gas-phase proton-transfer reaction GeCl4 + PH3 → GeCl3PH2 + HCl by ωB97X-D3(BJ) => ΔS‡(298 K, 1 bar) relative to separated reactants on the singlet surface -128.5 J/(mol K), ZPE correction to the singlet barrier height measured from the isolated reactants 1.6 kJ mol⁻¹
bare Al(111) surface, reaction F* + BF2* → BF3 (ligand's removal by a reducing agent's fragment; following BF3 → BF2* + F*; the grafted B is bonded to one Al of the surface), slab model with a 1.10 nm² lateral cell by r2SCAN+rVV10 (remark: not checked against measurements) => barrier height 0.03 eV, backward barrier from the adsorbed products 0.08 eV
β-phase Si3N4 (0001) surface with areal densities of 6.0 NH2/nm² and 6.0 NH/nm², gain peak (mostly the wag of BH2 bonded to B and N) in the infrared difference spectrum (after less before, reacting groups only, field normal to the surface, 20 cm-1 line width) of the step N-H* + B2H6 → N-B2H5* + H2, computational cell 1.5 nm² in area by r2SCAN+rVV10 (remark: such values missed their lab check in r2SCAN+rVV10; the product may have lower forms) => harmonic wavenumber 1090 cm^-1
hydroxylated monoclinic HfO2(001), with 7.6 bridging OH per nm², reaction O-TaCl4* + H2O → O-TaCl3(OH)* + HCl (co-reactant's ligand exchange; following O-H* + TaCl5 → O-TaCl4* + HCl; the grafted Ta is bonded to two O of the surface), 1.06 nm² cell by rev-vdW-DF2//r2SCAN+rVV10 (remark: r2SCAN+rVV10 missed its lab check on barriers; a higher saddle may lie on the way; the barrier may be largely the molecule's release from another site) => activation energy from the adsorbed state 1.13 eV, saddle-point energy relative to the reactant asymptote 0.05 eV, backward barrier from an intermediate 0.42 eV
water attack facilitated by NH3(aq) on the SiN_x model cluster Si(NHSiH3)(OH)2-NHSiH3 with rupture of the Si–N bond, explicit solvation by 3 further H2O, 1 mol dm⁻³ etchant, by an associative mechanism by ωB97M-V/SMD//B3LYP-D4 (remark: this method missed its lab check) => electronic energy of the product complex relative to the isolated reactants -73.6 kJ mol⁻¹
O-substituted Si3Ge (P-4m2, 6.25% of Ge atoms replaced, dopant density 7.5×10²⁰ cm⁻³), ordered alloy, periodic array of neutral dopants, at the undoped r2SCAN lattice, site symmetry mm2 by r²SCAN (remark: not checked against measurements) => lattice strain Δc/c₀ at zero stress 0.900 %, in-plane lattice strain (⊥ c) on relaxing the cell -0.941 %, linear lattice strain per unit dopant concentration -4.34 Å³, calculated strain-only band gap change ΔEg on doping -0.115 eV
pristine Ta(110), ordered monolayer of the thiol C7H8S (R-SH → RS* + ½ H2, R = benzyl), coverage 4.35 molecules nm⁻², 2 per surface cell by rev-vdW-DF2 (remark: not checked against measurements) => bare-surface work function Φ0 5.02 eV
diamond cubic elemental silicon (Fd-3m, no. 227), substitutional Zn complexed with substitutional Zn, overall spin moment 2 μB when the defect charge is 0, 1 μB when it is -1 by DD-r2SCAN (remark: the spin is unsure; such barriers missed their lab check, and real ones can be far lower) => Marcus activation energy for hole capture by the defect in charge state -1 0.32 eV
amorphous In-Zn oxide (In:Zn = 2:1), O atom (bonded to 3 In; 3.97 Å from the defect) at an O vacancy holding one H (charge +1; as H on metal; the missing O was bonded to 3 In; nearest metals In at 1.7 Å, In at 2.0 Å, In at 3.3 Å, Zn at 3.5 Å and In at 3.6 Å) by r²SCAN (remark: such values missed their lab check; a learned potential made the glass; includes a lasting rearrangement of the glass) => ¹⁷O QCC (C_Q) 5.07 MHz, electric field gradient asymmetry parameter 0.36
CH2CCH2 adsorbed at 7.6 Si nm⁻² precoverage on the Ni-terminated δ-Ni2Si(100) surface (axes b<a<c), slab area 1.05 × 10⁻¹⁴ cm² per cell by r2SCAN+rVV10//rev-vdW-DF2 (remark: the same calculation in rev-vdW-DF2 missed its lab check on clean surfaces) => adsorption energy E_ads (negative = bound) -2.27 eV, ΔΔE_ads vs. clean surface (positive = weaker binding) -0.30 eV
diffusion of the pair of substitutional Sn and a vacancy on Si sites in bulk MnP-type NiSi by PBEsol (remark: not checked against measurements) => Em 1.53 eV
Mo(110)-(2×1)-O (θ = 1/2, 3-fold hollow sites), N atom (in C9H24N3Zr; bonded to 2 C and Zr, and to 2 Mo of the surface) of reacted Zr(NEtMe)4 (split into C9H24N3Zr (on Mo and O) and C3H8N (on Mo)), surface coverage 0.55 nm⁻² by r2SCAN ΔSCF on r2SCAN+rVV10 geometries (remark: not checked against measurements; other products may be lower) => core-level N 1s binding-energy shift (relative to N bonded to 2 C and Zr in gaseous Zr(NEtMe)4, after adding the adsorbate-free surface's work function) 0.94 eV, initial-state part of the N 1s shift (relative to N bonded to 2 C and Zr in gaseous Zr(NEtMe)4, after adding the adsorbate-free surface's work function) 3.13 eV, final-state (screening) part of the N 1s shift (relative to N bonded to 2 C and Zr in gaseous Zr(NEtMe)4, after adding the adsorbate-free surface's work function) -2.19 eV
bare TiN(100), surface N atom (bonded to 5 Ti, and to B of the adsorbate; level with the adsorbate-free surface's top heavy atom) beside intact adsorbed BH3, coverage 0.86 per nm² by PBEsol ΔSCF on r2SCAN+rVV10 geometries (remark: its lab check passed, but had no case like this) => N 1s BE (vs. EF, one-point calibration to experiment) 397.66 eV, N 1s binding energy shift relative to the substrate peak 0.23 eV
glassy CaMgSi2O6, reaction Mg-O + NH3 → Mg-NH2 + H-O of one molecule with one Mg-O bond, at one 2.01 Å bond picked for a low transition state, with the attacked Mg bonded to 4 O, and the leaving O to 1 Si, 2 Mg and 1 Ca at angles of 87°, 113° and 126° to the bond, in the product by r2SCAN+rVV10 (remark: a learned potential made the glass; other bonds change too) => distance of the departing oxygen atom from the attacked magnesium atom 2.60 angstrom, separation between the Mg under attack and the incoming molecule's N 2.03 angstrom, N(molecule)–H(transferred) distance 3.19 angstrom, interatomic distance between the departing O and the migrating H 1.01 angstrom
ordered Hf0.5Zr0.5O2 (Pc, no. 7), Al-for-Hf substitution complexed with a W-for-Hf substitution, polar orthorhombic phase, Hf and Zr in alternate (001) planes, charge -1, spin 1, about C1 symmetry, nucleus: Hf with 7 O at 2.05 to 2.26 Å, 3.54 Å from the atom with the most spin by r2SCAN on HSE06 geometries => spin density integrated over the atom's Voronoi cell 0.003 electrons
CH2C(O)CHC(C)O adsorbed on Rh(100) by RPBE//rev-vdW-DF2 (remark: the same calculation in rev-vdW-DF2 missed its lab check) => formation energy taking CH4(g), H2O(g) and H2(g) as reference states 7.45 eV
glassy LaAlO3, reaction Al-O + H2S → Al-SH + H-O of one molecule with one Al-O bond, one representative 1.78 Å bond forming angles of 95°, 100° and 135° at O, with 4 O ligands on the attacked Al and 2 Al and 2 La on the leaving O by r2SCAN on r2SCAN+rVV10 geometries (remark: the same calculation in r2SCAN+rVV10 missed its lab check on reaction energies; a learned potential made the glass; other bonds change too; the search is unsure in glasses with a metal; the molecule falls apart with no barrier; includes a lasting rearrangement of the glass) => reaction energy ΔE referenced to the isolated molecule and the bare glass, negative if favorable 2.94 eV
a-In–Ga–Zn–O with cation ratio In:Ga:Zn = 2:3:1, O atom (bonded to 2 In and 1 Ga; to 2 In and 2 Ga without the defect; 1.95 Å from the defect) at an O vacancy (charge +2; the missing O was bonded to 1 In and 2 Ga; nearest metals In at 2.0 Å, Ga at 2.3 Å, Ga at 2.5 Å, Ga at 3.5 Å and Ga at 3.7 Å) by LAK on r2SCAN geometries (remark: such values missed their lab check; a learned potential made the glass; includes a lasting rearrangement of the glass) => ¹⁷O QCC (C_Q) 5.80 MHz
hcp Hf (30-31)[1-210] symmetric tilt grain boundary by r²SCAN (remark: not checked against measurements) => separation work 3.41 J/m²
amorphous SiO2 on amorphous InGaZnO4 (model 2), O atom (bonded to 2 Si at 1.63 to 1.64 Å with an angle of 126°; 2.7 Å from the defect's centre; 1.1 Å into the amorphous SiO2 from the interface) at an O vacancy with added N (charge -1; 1.7 Å into the amorphous SiO2 from the interface) in a stack by HSE06 (remark: one small model of the interface) => oxygen partial atomic charge (IAO scheme, ground state) -0.94 e
Si-terminated C49-TiSi2(021) with one Ti atom 4.2 Å below the surface replaced by In, a shortest, c intermediate, b longest axis by rev-vdW-DF2 (remark: this method missed its lab check on pure metals; the real surface would probably be partly covered by its own adatoms) => substitutional impurity formation energy (μ_In set by gaseous InH3 minus 3/2 H2, μ_Ti by bulk solid Ti) 3.12 eV
zinc-blende GaAs (F-43m), vacancy of As next to interstitial H, net spin 0 μB at charge 0 and 1 μB at charge -1, in a metastable form at charge 0 and -1 by HSE06 (remark: one charge is never the lowest (negative U); such barriers missed their lab check, and real ones can be far lower) => classical electron-capture energy barrier from the crossing of the configuration-coordinate curves, initial charge 0 0.06 eV
amorphous TiSi2O6, one Kr atom, at one cell's lowest site, centred 2.73 Å from the nearest atom of the undisturbed glass, closest contact Kr to O 2.98 Å by PBE0-D3(BJ) on r2SCAN+rVV10 geometries (remark: not checked against measurements; a learned potential made the glass; bonds of the glass change; counted from a lower form of the glass) => solution energy (relative to the free gas, negative if bound) 0.16 eV
gaseous AlC11H31OSi3, the monomer of Al2(CH2SiMe3)4(OSiMe3)2 (CH2SiMe3 has SMILES C[Si](C)(C)[CH2-]), from the crystal with space group P-1, 2 formula units per primitive cell, hypothetical packing copied from the In analogue by rev-vdW-DF2 => electric dipole moment 0.76 D